Compound & Symmetry & Case & Functional & Remark & Result \\
\hline
PtScSn & P6$_3$mc, No. 186 & - & DFT-LDA & doubtful & density of states N(E) averaged over approximately E$_F$ ± 0.2 eV 0.731 states/eV per atom \\
AlBaGa$_2$Zn & I$\bar{4}$m2, No. 119 & under uniaxial strain of -2% in the [001] direction & DFT (PBEsol) & without LO-TO splitting & ω$_{max}$(Γ) 255 cm-1 \\
ZrMo2SiC4 & P3m1 & +0.5% biaxial strain in the (10-10) plane & PET-OMat-S (machine-learned potential) & - & minimum optical phonon frequency ω$_{min}$ at the Γ point (imaginary modes negative) 87.88 cm-1 \\
Br$_2$ClY & C2/m, No. 12 & ε$_{biax}$ = +0.75% in the (001) plane & HSE06+D3 & without LO-TO splitting & ω$_{max}$(Γ) 259 cm-1 \\
chalcopyrite-type CuN$_2$P & - & -2.4% (110) biaxial strain, out-of-plane dimension fixed & HSE06 hybrid DFT & - & calculated band gap 3.2 eV \\
Cd$_2$HgSe$_3$ & Cmc2$_1$, No. 36 & - & r2SCAN meta-GGA & - & minimum optical phonon frequency ω$_{min}$ at the Γ point (imaginary modes negative) 24.15 cm-1; average κ$_L$ at 300 K 1.169 W m⁻¹ K⁻¹; average lattice thermal conductivity of the isotopically pure crystal at 300 K 1.174 W m⁻¹ K⁻¹ \\
FeNb$_2$V$_3$ & R$\bar{3}$m, No. 166 & ε$_{biax}$ = -1.5% in the (0001) plane & DFT (PBEsol) & without LO-TO splitting & ω$_{max}$(Γ) 416 cm-1 \\
CGe$_4$Si$_2$Sn & Pm, No. 6 & - & r2SCAN meta-GGA & - & density of states N(E) averaged over approximately E$_F$ ± 0.4 eV 0.182 states/eV per atom; maximum zone-centre phonon frequency ω$_{max}$ of the modelled cell 545.7 cm-1; mixing enthalpy with respect to Pm Ge$_4$Si$_3$C and Pm Ge$_4$Sn$_3$C 91.27 meV/atom \\
Nb$_2$PdPt$_3$Ti$_6$ & I4mm, No. 107 & - & PET-OMAD-S (machine-learned potential) & - & maximum zone-centre phonon frequency ω$_{max}$ of the modelled cell 277.6 cm-1 \\
Al$_2$Ba$_2$O$_6$Sr & C2/m, No. 12 & - & HSE06 hybrid DFT & - & calculated smallest valence-to-conduction band gap at the same k-point 4.272 eV \\
Ga$_3$NPSb & P3m1, No. 156 & pressure: 4 GPa & HSE06 hybrid DFT & - & mean atomic volume 19 Å³/atom \\
BaNbNO2 & P4mm & - & r2SCAN meta-GGA & - & elastic modulus C$_{33}$ 79.89 GPa; elastic modulus C$_{44}$ 81.01 GPa; Poisson's ratio (Hill) 0.238; longitudinal sound velocity v$_l$ (polycrystalline) 5.624 km s⁻¹; isotropic aggregate V$_S$ 3.297 km s⁻¹; Debye temperature (elastic) 445.0 K \\